DFT results

Calculations on Nb12Al5SiC6 (space group P-62m) with PBEsol yield a volume of 14.1 Å3/atom.
With MS0, we obtain for a (101)-oriented NbNi₄Al₅ surface (space group P4/mmm) (8.4 Å film) (remark: doubtful: it includes the strain energy of another functional's geometry) a surface formation energy of 2.49 J m⁻².
With r²SCAN+rVV10, we obtain for Rh₉Co₂Zn (space group P4/mmm) a N(E) within ~0.4 eV of E_F of 1.028 states/eV per atom, a spin polarization near E_F of -24.25 % and a largest atomic spin magnetic moment of 2.253 Bohr magnetons.
Calculations on Cl replacing S (ClS) (site 1 of 2) in Ag₂Al₂S₃Se (space group C2) (1 in 12) with LDA yield a calculated width of the largest electronic gap close to E_F of 1.360 eV and a calculated energy gap between occupied and unoccupied states of 0.000 eV.
With r2SCAN, we obtain for O replacing N (ON) (next to 5 Al and 1 Ga) in GaAl₂N₃ (space group P4/nmm) (1 in 24) an energy of substitution of -1.04 eV.
Calculations on a neutral Mg-on-Gd antisite (MgGd) in MgGd₃AlS₇ (space group P6₃) (24-atom cell) with HISS yield a calculated width of the largest electronic gap close to E_F of 2.828 eV, a calculated energy gap between occupied and unoccupied states of 0.266 eV, a cell spin magnetic moment of 34 Bohr magnetons and a largest atomic spin magnetic moment of 7.019 Bohr magnetons.
With MS0, we obtain for vanadium replacing Nb in lithium niobite (LiNbO₂) (1 in 8) (remark: doubtful: it includes the strain energy of another functional's geometry) an energy of substitution of 0.12 eV.
Calculations on BaHg₂ (space group Imma) with HSE06 yield a N(E) within ~0.2 eV of E_F of 0.589 states/eV per atom.
Calculations on W₂Fe₃Si (space group P6₃/mmc) with r2SCAN (remark: doubtful) yield a bulk modulus B_0 of 238 GPa.
Calculations on a (110)-oriented Sc₂RuSn surface (space group P4/mmm) (6.8 Å film) with LDA yield a work function φ of 4.23 eV.
Calculations on a (100)-oriented MgZn₂S₃ surface (space group I4̄m2) (3.8 Å film) with HSE06@PBE yield a calculated band gap of 4.11 eV.
With OFR2, we obtain for a neutral Se vacancy (VSe) (4-fold site) in Co₉Se₈ (space group I4/mmm) (34-atom cell) a N(E) within ~0.4 eV of E_F of 0.658 states/eV per atom, a spin polarization near E_F of -7.33 %, a cell spin magnetic moment of 2.636 Bohr magnetons and a largest atomic spin magnetic moment of 1.485 Bohr magnetons.